Relaxed structures from a DFT study of interstitial Zn at the Ga core of the 30° Shockley partial in GaSb (F-43m)

They can include metastable forms and reference structures, such as a clean host or a free molecule. Learned potentials proposed many of the starting structures, and made any amorphous part.

The defect in the dipole's cell (Ga288Sb288Zn, charge -2), relaxed in r2SCAN:
577
Lattice="23.1983 -21.2788 1.0439 21.9976 21.2788 -0.9209 0 0 17.3492" pbc="T T T"
Sb 13.52 10.181 -0.39
Ga 31.073 11.068 -0.31
Sb 18.606 6.635 -0.19
Sb 26.13 6.621 -0.165
Ga 21.115 7.511 -0.157
Ga 28.622 7.509 -0.226
Sb 21.089 10.167 -0.172
Sb 28.59 10.159 -0.227
Ga 23.593 11.047 -0.167
Ga 16.043 11.055 -0.244
Sb 16.074 13.721 -0.219
Ga 26.093 14.591 -0.163
Sb 23.713 3.082 -0.072
Ga 18.675 3.98 -0.111
Ga 26.207 3.967 -0.106
Sb 23.595 13.704 -0.131
Ga 18.596 14.596 -0.141
Sb 26.122 17.246 -0.081
Sb 18.664 17.254 -0.05
Ga 21.183 18.154 -0.022
Sb 21.341 -0.452 0.078
Ga 16.46 0.449 0.074
Ga 23.831 0.428 0.053
Sb 14.018 -0.485 0.174
Ga 14.04 -3.143 0.321
Ga 29.051 -3.07 0.258
Sb 34.221 -3.87 0.425
Ga 11.61 -6.822 0.507
Ga 34.212 -6.557 0.529
Sb 11.627 -4.21 0.517
Sb 9.08 -7.581 0.643
Ga 6.61 -3.128 0.777
Ga 36.764 -3.055 0.934
Sb 6.648 -0.454 0.936
Ga 4.213 0.481 1.042
Sb 44.596 -0.458 1.18
Ga 42.121 0.448 1.247
Sb 4.558 3.12 1.283
Sb 36.955 -0.401 1.436
Ga 7.114 3.986 1.351
Sb 7.18 6.648 1.465
Ga 37.313 4.053 1.613
Sb 37.35 6.692 1.655
Ga 9.718 7.505 1.684
Sb 12.366 3.039 1.842
Sb 34.824 3.216 1.821
Ga 32.349 7.574 1.804
Sb 32.34 10.211 1.832
Ga 12.257 11.102 1.751
Sb 14.811 6.633 1.868
Sb 29.88 6.638 1.933
Sb 17.314 10.176 1.937
Sb 10.365 -0.67 2.018
Ga 14.866 3.972 1.973
Ga 29.955 3.983 1.962
Sb 22.375 6.624 2.019
Ga 17.327 7.515 1.964
Ga 24.875 7.504 2.005
Sb 24.843 10.158 1.996
Ga 27.339 11.041 1.952
Ga 19.828 11.053 1.995
Sb 19.844 13.711 2.03
Sb 27.333 13.69 1.985
Ga 22.353 14.597 2.049
Sb 32.536 -0.439 2.071
Ga 27.62 0.421 2.139
Sb 19.947 3.09 2.08
Sb 27.471 3.082 2.06
Ga 22.447 3.969 2.085
Sb 22.405 17.254 2.139
Ga 24.91 18.154 2.116
Sb 25.127 -0.455 2.214
Ga 20.098 0.441 2.25
Ga 22.76 -17.266 2.337
Sb 17.612 -0.451 2.301
Ga 12.738 0.44 2.292
Sb 20.256 -18.167 2.378
Sb 22.831 -14.61 2.422
Ga 25.344 -13.724 2.431
Ga 22.831 -6.642 2.437
Sb 22.771 -3.989 2.371
Ga 17.755 -3.103 2.404
Ga 25.272 -3.107 2.369
Ga 17.846 -13.711 2.493
Sb 17.852 -11.062 2.52
Sb 25.371 -11.066 2.462
Ga 20.35 -10.178 2.47
Ga 27.887 -10.183 2.509
Sb 20.33 -7.526 2.457
Sb 27.884 -7.523 2.483
Ga 15.316 -6.661 2.545
Sb 15.275 -4.01 2.497
Sb 30.364 -3.964 2.458
Ga 32.881 -3.031 2.54
Ga 30.4 -6.623 2.565
Ga 10.338 -3.257 2.625
Sb 32.944 -11.094 2.673
Ga 12.848 -10.216 2.663
Sb 12.835 -7.575 2.7
Sb 35.48 -7.496 2.734
Ga 7.826 -6.711 2.829
Ga 34.805 0.692 2.801
Sb 7.843 -4.07 2.891
Ga 38.011 -6.651 2.982
Ga 8.103 0.458 2.996
Sb 38.07 -3.987 3.077
Ga 40.616 -3.128 3.173
Sb 3.052 -0.459 3.216
Ga 0.58 0.456 3.282
Sb 40.891 -0.472 3.402
Ga 38.432 0.414 3.548
Sb 8.424 3.074 3.505
Sb 38.531 3.1 3.734
Ga 36.109 7.558 3.846
Ga 10.994 3.882 3.938
Sb 10.994 6.574 3.883
Sb 13.52 10.181 3.947
Ga 33.598 4.154 4.005
Sb 33.59 6.766 3.973
Ga 13.512 7.501 4.01
Ga 31.089 11.063 4.025
Sb 31.187 3.086 4.136
Sb 18.599 6.629 4.148
Ga 28.63 7.522 4.107
Sb 28.596 10.172 4.11
Ga 16.04 11.062 4.094
Sb 16.064 13.73 4.122
Sb 16.155 3.089 4.184
Ga 18.667 3.971 4.23
Ga 26.21 3.968 4.22
Sb 26.14 6.624 4.17
Ga 21.109 7.508 4.18
Sb 21.089 10.166 4.165
Ga 23.594 11.05 4.169
Sb 23.606 13.708 4.204
Ga 18.587 14.598 4.202
Ga 26.108 14.597 4.173
Ga 31.304 0.404 4.266
Sb 23.718 3.086 4.261
Sb 18.645 17.257 4.301
Sb 26.159 17.255 4.252
Ga 21.162 18.153 4.322
Sb 21.392 -0.453 4.404
Sb 28.822 -0.453 4.366
Ga 16.294 0.446 4.441
Ga 23.876 0.434 4.373
Sb 23.991 -18.161 4.497
Ga 26.513 -17.263 4.507
Ga 21.51 -3.104 4.531
Ga 19.019 -17.269 4.568
Sb 19.082 -14.612 4.642
Sb 26.594 -14.606 4.601
Ga 21.583 -13.722 4.601
Sb 21.6 -11.066 4.634
Ga 24.108 -10.182 4.629
Sb 24.093 -7.527 4.613
Ga 19.077 -6.646 4.629
Ga 26.604 -6.647 4.637
Sb 19.019 -3.994 4.568
Sb 26.549 -3.992 4.559
Ga 29.057 -3.097 4.592
Sb 13.798 -0.482 4.566
Ga 29.121 -13.726 4.669
Sb 29.158 -11.061 4.69
Ga 16.604 -10.184 4.702
Sb 16.584 -7.536 4.697
Ga 14.014 -3.125 4.664
Sb 14.117 -11.088 4.796
Ga 31.685 -10.174 4.817
Sb 31.701 -7.497 4.757
Sb 34.256 -3.885 4.766
Ga 11.547 -6.647 4.855
Ga 34.224 -6.568 4.87
Sb 11.525 -3.98 4.871
Sb 9.072 -7.571 4.982
Ga 6.669 -3.141 5.106
Sb 6.915 -0.477 5.212
Ga 36.817 -3.091 5.259
Ga 4.416 0.455 5.335
Ga 34.902 0.702 5.294
Sb 44.516 -0.459 5.549
Ga 42.041 0.45 5.632
Sb 4.585 3.111 5.612
Sb 37.195 -0.47 5.72
Ga 7.127 3.978 5.672
Sb 7.191 6.644 5.791
Ga 37.344 4.069 5.925
Sb 37.363 6.704 5.994
Ga 9.725 7.502 6.016
Sb 34.872 3.219 6.094
Ga 12.258 11.097 6.091
Sb 12.327 3.024 6.195
Sb 14.8 6.619 6.21
Ga 32.348 7.574 6.174
Sb 32.338 10.211 6.183
Ga 14.845 3.952 6.32
Ga 29.933 3.983 6.294
Sb 29.877 6.639 6.268
Ga 17.319 7.508 6.301
Ga 24.877 7.502 6.338
Sb 17.312 10.17 6.271
Sb 24.841 10.156 6.332
Ga 19.827 11.048 6.331
Ga 27.337 11.036 6.291
Sb 27.326 13.685 6.33
Sb 32.723 -0.39 6.4
Sb 19.953 3.09 6.414
Sb 27.454 3.086 6.401
Ga 22.451 3.97 6.42
Sb 22.377 6.624 6.354
Sb 19.849 13.707 6.362
Ga 22.357 14.596 6.381
Ga 24.92 18.16 6.439
Ga 20.122 0.441 6.546
Ga 27.584 0.432 6.529
Sb 22.415 17.254 6.465
Sb 17.643 -0.456 6.572
Sb 25.103 -0.458 6.571
Sb 20.243 -18.164 6.721
Ga 22.75 -17.264 6.679
Sb 22.77 -3.989 6.713
Ga 17.757 -3.108 6.728
Ga 25.271 -3.108 6.709
Sb 22.827 -14.608 6.762
Ga 17.856 -13.702 6.827
Ga 25.338 -13.716 6.77
Sb 25.371 -11.06 6.8
Ga 20.354 -10.174 6.81
Ga 27.89 -10.178 6.848
Sb 20.329 -7.523 6.8
Sb 27.89 -7.516 6.82
Ga 22.831 -6.642 6.778
Sb 15.278 -4.016 6.816
Sb 30.377 -3.955 6.795
Ga 12.577 0.429 6.789
Sb 17.856 -11.055 6.862
Ga 15.322 -6.666 6.87
Ga 30.41 -6.619 6.899
Ga 32.895 -3.024 6.851
Sb 32.945 -11.097 7.01
Ga 12.847 -10.222 6.963
Sb 12.839 -7.583 6.964
Sb 35.478 -7.503 7.079
Ga 10.306 -3.251 7.149
Ga 7.818 -6.721 7.175
Ga 38.006 -6.653 7.335
Sb 7.818 -4.084 7.264
Sb 38.055 -3.99 7.447
Ga 40.595 -3.117 7.526
Sb 3.105 -0.45 7.477
Ga 7.932 0.481 7.501
Ga 0.63 0.458 7.562
Sb 10.29 -0.662 7.765
Sb 40.789 -0.454 7.797
Sb 8.386 3.091 7.859
Ga 38.31 0.479 7.955
Sb 38.512 3.14 8.085
Sb 10.985 6.578 8.226
Ga 36.105 7.571 8.183
Ga 10.973 3.89 8.288
Ga 33.628 4.032 8.303
Sb 33.617 6.682 8.304
Ga 13.507 7.5 8.349
Sb 13.522 10.177 8.284
Ga 28.622 7.506 8.447
Sb 28.591 10.157 8.447
Ga 16.044 11.053 8.431
Ga 31.074 11.064 8.363
Ga 31.387 0.478 8.532
Sb 16.175 3.086 8.518
Sb 31.171 3.123 8.472
Sb 18.606 6.635 8.484
Sb 26.13 6.622 8.509
Ga 21.114 7.511 8.517
Sb 21.088 10.167 8.503
Ga 23.592 11.047 8.507
Sb 16.076 13.718 8.457
Sb 23.595 13.703 8.544
Ga 18.597 14.596 8.534
Ga 26.093 14.591 8.512
Sb 23.71 3.082 8.601
Ga 18.675 3.981 8.564
Ga 26.201 3.968 8.568
Sb 26.122 17.246 8.594
Sb 18.664 17.254 8.626
Sb 28.901 -0.445 8.68
Ga 16.46 0.449 8.748
Ga 23.833 0.43 8.722
Ga 21.183 18.155 8.653
Sb 24.001 -18.161 8.826
Ga 26.522 -17.264 8.833
Sb 14.018 -0.485 8.849
Sb 21.343 -0.452 8.751
Ga 19.016 -17.266 8.913
Sb 26.599 -14.607 8.93
Ga 21.581 -13.722 8.942
Sb 19.005 -3.989 8.908
Sb 26.556 -3.985 8.895
Ga 21.499 -3.103 8.87
Ga 29.067 -3.094 8.929
Sb 19.079 -14.609 8.983
Ga 29.127 -13.736 9
Sb 21.604 -11.066 8.972
Sb 29.159 -11.068 9.025
Ga 16.594 -10.184 9.041
Ga 24.111 -10.18 8.968
Sb 16.569 -7.534 9.038
Sb 24.099 -7.524 8.95
Ga 19.063 -6.642 8.968
Ga 26.611 -6.642 8.974
Ga 14.039 -3.144 8.996
Sb 14.095 -11.061 9.134
Sb 31.695 -7.5 9.097
Sb 34.233 -3.88 9.104
Ga 31.683 -10.178 9.153
Ga 11.609 -6.823 9.181
Ga 34.214 -6.565 9.207
Sb 11.627 -4.211 9.192
Sb 9.08 -7.584 9.317
Ga 6.609 -3.128 9.452
Ga 36.775 -3.048 9.611
Sb 6.647 -0.454 9.611
Ga 4.212 0.481 9.718
Sb 44.601 -0.459 9.857
Ga 42.127 0.447 9.926
Sb 4.557 3.12 9.958
Ga 7.113 3.985 10.025
Sb 36.959 -0.4 10.08
Sb 7.179 6.647 10.14
Ga 37.317 4.059 10.293
Sb 37.353 6.697 10.331
Ga 9.718 7.503 10.359
Ga 12.259 11.094 10.425
Sb 12.366 3.039 10.517
Sb 34.83 3.234 10.49
Sb 14.811 6.632 10.543
Ga 32.355 7.567 10.478
Sb 32.339 10.206 10.506
Ga 14.866 3.972 10.648
Sb 29.882 6.639 10.606
Ga 17.327 7.515 10.639
Sb 17.314 10.175 10.613
Ga 27.339 11.04 10.625
Sb 10.364 -0.67 10.693
Sb 27.46 3.087 10.739
Ga 29.94 3.984 10.669
Sb 22.375 6.624 10.694
Ga 24.875 7.503 10.681
Sb 24.843 10.157 10.671
Ga 19.828 11.052 10.67
Sb 19.845 13.711 10.705
Sb 27.332 13.69 10.659
Ga 22.353 14.597 10.725
Sb 32.522 -0.437 10.76
Ga 27.616 0.432 10.84
Sb 19.948 3.09 10.755
Ga 22.448 3.969 10.762
Sb 22.405 17.254 10.814
Ga 24.91 18.154 10.791
Sb 25.125 -0.456 10.884
Ga 20.099 0.441 10.923
Ga 22.759 -17.266 11.013
Sb 22.772 -3.988 11.045
Ga 25.274 -3.107 11.046
Sb 17.613 -0.45 10.975
Ga 12.737 0.44 10.966
Sb 20.257 -18.167 11.053
Sb 22.832 -14.611 11.097
Ga 25.344 -13.725 11.106
Sb 25.37 -11.067 11.137
Ga 20.352 -10.176 11.144
Sb 20.331 -7.524 11.131
Ga 22.833 -6.641 11.112
Sb 30.352 -3.975 11.142
Ga 17.755 -3.103 11.078
Ga 17.847 -13.706 11.168
Sb 17.853 -11.059 11.196
Ga 27.886 -10.186 11.184
Sb 27.88 -7.527 11.159
Ga 15.316 -6.661 11.22
Ga 30.397 -6.635 11.241
Sb 15.275 -4.01 11.171
Ga 32.861 -3.054 11.198
Sb 32.944 -11.096 11.348
Ga 12.847 -10.217 11.338
Ga 10.338 -3.257 11.299
Ga 34.816 0.71 11.25
Sb 12.834 -7.577 11.374
Sb 35.483 -7.506 11.407
Ga 7.826 -6.711 11.502
Sb 7.843 -4.071 11.565
Ga 38.012 -6.654 11.658
Ga 8.102 0.458 11.671
Sb 38.07 -3.992 11.754
Ga 40.615 -3.128 11.848
Sb 3.052 -0.459 11.893
Ga 0.58 0.456 11.959
Sb 40.887 -0.472 12.075
Ga 38.419 0.394 12.192
Sb 8.424 3.074 12.18
Sb 38.53 3.085 12.407
Ga 36.107 7.559 12.52
Ga 10.994 3.882 12.613
Sb 10.994 6.574 12.559
Sb 13.52 10.18 12.623
Ga 33.607 4.158 12.652
Sb 33.589 6.77 12.656
Ga 13.512 7.5 12.686
Ga 31.089 11.063 12.697
Sb 31.19 3.099 12.825
Sb 18.6 6.628 12.824
Sb 26.14 6.623 12.846
Ga 28.629 7.523 12.782
Sb 21.089 10.165 12.84
Sb 28.596 10.173 12.782
Ga 23.594 11.049 12.844
Ga 16.04 11.061 12.77
Sb 16.065 13.728 12.798
Ga 26.109 14.597 12.847
Ga 31.262 0.419 12.919
Sb 16.155 3.09 12.859
Sb 23.718 3.086 12.938
Ga 18.668 3.971 12.906
Ga 26.21 3.967 12.912
Ga 21.11 7.508 12.856
Sb 23.606 13.707 12.879
Ga 18.587 14.596 12.877
Sb 26.159 17.255 12.927
Ga 23.876 0.434 13.05
Sb 18.645 17.254 12.974
Ga 21.161 18.152 12.998
Sb 21.392 -0.452 13.076
Sb 28.796 -0.453 13.065
Ga 16.295 0.446 13.116
Sb 23.99 -18.162 13.172
Ga 19.013 -17.272 13.241
Ga 26.512 -17.263 13.182
Sb 19.02 -3.994 13.242
Sb 26.544 -3.994 13.238
Ga 21.511 -3.104 13.206
Sb 13.798 -0.481 13.24
Sb 19.08 -14.615 13.316
Sb 26.594 -14.607 13.276
Ga 21.581 -13.724 13.276
Ga 29.12 -13.727 13.343
Sb 21.599 -11.068 13.309
Ga 24.106 -10.183 13.304
Sb 24.091 -7.528 13.288
Ga 19.077 -6.645 13.303
Ga 26.602 -6.648 13.314
Ga 14.014 -3.125 13.338
Ga 29.051 -3.097 13.277
Sb 29.157 -11.062 13.364
Ga 16.604 -10.183 13.377
Sb 16.584 -7.536 13.372
Sb 31.699 -7.499 13.434
Sb 34.25 -3.891 13.428
Sb 14.118 -11.087 13.471
Ga 31.684 -10.176 13.492
Ga 11.547 -6.646 13.529
Ga 34.223 -6.571 13.536
Sb 11.525 -3.979 13.545
Sb 9.072 -7.57 13.655
Ga 6.67 -3.141 13.781
Ga 34.855 0.665 13.753
Ga 36.81 -3.083 13.927
Sb 6.915 -0.478 13.887
Ga 4.417 0.455 14.01
Sb 44.512 -0.458 14.225
Ga 42.036 0.449 14.302
Sb 4.585 3.111 14.287
Ga 7.128 3.979 14.347
Sb 37.156 -0.457 14.372
Sb 7.191 6.644 14.466
Ga 37.327 4.048 14.592
Sb 37.356 6.689 14.665
Ga 9.725 7.503 14.691
Sb 34.854 3.179 14.758
Ga 32.342 7.586 14.848
Ga 12.257 11.1 14.765
Sb 12.327 3.024 14.87
Sb 14.8 6.619 14.886
Sb 29.874 6.646 14.942
Sb 17.312 10.17 14.947
Sb 32.338 10.219 14.859
Sb 32.702 -0.385 15.029
Ga 14.845 3.952 14.995
Ga 29.944 3.994 14.995
Sb 22.378 6.623 15.029
Ga 17.319 7.508 14.977
Ga 24.877 7.502 15.015
Sb 24.842 10.156 15.007
Ga 19.827 11.048 15.006
Ga 27.337 11.036 14.966
Sb 19.849 13.706 15.037
Sb 27.326 13.685 15.004
Sb 19.953 3.09 15.089
Sb 27.464 3.08 15.083
Ga 22.452 3.969 15.098
Ga 22.357 14.596 15.056
Sb 22.416 17.254 15.14
Ga 24.921 18.16 15.114
Sb 17.644 -0.456 15.246
Sb 25.095 -0.458 15.248
Ga 20.123 0.441 15.221
Ga 27.577 0.42 15.25
Sb 20.24 -18.166 15.394
Ga 22.748 -17.265 15.354
Sb 22.825 -14.609 15.436
Ga 25.337 -13.717 15.445
Sb 22.767 -3.992 15.388
Ga 17.758 -3.107 15.402
Ga 25.267 -3.109 15.39
Ga 17.849 -13.711 15.5
Sb 17.852 -11.062 15.536
Sb 25.37 -11.06 15.474
Ga 20.35 -10.179 15.485
Ga 27.889 -10.177 15.523
Sb 20.326 -7.526 15.475
Sb 27.89 -7.516 15.496
Ga 15.323 -6.664 15.544
Ga 22.828 -6.644 15.454
Sb 15.279 -4.014 15.491
Sb 30.372 -3.947 15.479
Ga 32.89 -3.012 15.503
Ga 12.577 0.43 15.464
Ga 12.848 -10.219 15.638
Sb 12.839 -7.58 15.638
Ga 30.409 -6.611 15.573
Sb 32.945 -11.097 15.685
Sb 35.476 -7.499 15.751
Ga 7.819 -6.721 15.849
Ga 10.307 -3.251 15.823
Sb 7.819 -4.083 15.939
Ga 38.003 -6.649 16.008
Sb 38.049 -3.984 16.116
Ga 40.592 -3.123 16.198
Sb 3.105 -0.45 16.152
Ga 0.629 0.457 16.236
Ga 7.933 0.481 16.175
Sb 10.291 -0.662 16.44
Sb 40.782 -0.46 16.466
Sb 8.386 3.091 16.534
Ga 38.3 0.472 16.62
Sb 38.503 3.134 16.756
Sb 10.985 6.579 16.9
Ga 36.117 7.582 16.853
Ga 10.973 3.891 16.963
Ga 33.593 4.075 16.975
Sb 33.627 6.715 16.977
Ga 13.506 7.503 17.024
Ga 34.62 0.864 17.063
Sb 31.179 3.089 17.14
Zn 31.39 0.478 17.191
Sb 16.174 3.086 17.192
Sb 28.939 -0.434 17.363
Sb 24.001 -18.161 17.5
Ga 26.523 -17.264 17.508
Ga 21.499 -3.102 17.545
Ga 19.012 -17.27 17.587
Sb 26.599 -14.607 17.604
Ga 21.578 -13.725 17.616
Sb 21.601 -11.07 17.647
Ga 24.108 -10.184 17.643
Sb 24.096 -7.529 17.625
Ga 19.064 -6.64 17.643
Ga 26.606 -6.645 17.649
Sb 19.006 -3.988 17.583
Sb 26.554 -3.992 17.572
Sb 19.074 -14.614 17.657
Ga 29.127 -13.734 17.674
Sb 29.159 -11.067 17.7
Ga 16.598 -10.179 17.715
Sb 16.571 -7.531 17.712
Sb 14.1 -11.052 17.808
Ga 31.683 -10.174 17.827
Sb 31.694 -7.496 17.77
